Q: What does LDA give for Sc3Zn2Cd [P4/mmm]?
A: The density of states within about 0.2 eV of the Fermi level is 1.030 states/eV per atom.

Q: What does HSE06 give for Cd4Zn2Al [I4/mmm] (remark: doubtful: it includes the strain energy of another functional's geometry)?
A: The formation energy is 0.16 eV/atom.

Task: estimate the PBEsol result for MgCuZn3O5 [Imm2].
Answer: volume 11.7 Å³/atom

Task: estimate the optB88-vdW result for MoZn3 [Pm-3m].
Answer: density of states within about 0.2 eV of the Fermi level 0.244 states/eV per atom and mean Fermi velocity 4.933 10⁵ m/s

Task: estimate the MGGAC result for BaSrCa2I8 [Immm].
Answer: electron effective mass 0.66 m_e

Task: estimate the rSCAN result for monoclinic GaIn3SbPAs2 [Cm, monoclinic] (remark: doubtful: it includes the strain energy of another functional's geometry).
Answer: formation energy -0.31 eV/atom

Task: estimate the HSEsol result for rhombohedral niobium sulfide NbS2 [R3m, rhombohedral] (at the lattice parameters of NbSe2).
Answer: density of states within about 0.2 eV of the Fermi level 0.896 states/eV per atom and mean Fermi velocity 2.192 10⁵ m/s

Task: estimate the r2SCAN result for trigonal Ni-Sn compound Ni2Sn3 [P-3m1, trigonal].
Answer: density 8.324 g/cm³, mean distance to the nearest neighbour 2.636 Å, lattice constant a 4.263 Å, lattice constant c 6.002 Å and mean distance from the Sn site to its first shell of neighbours 2.925 Å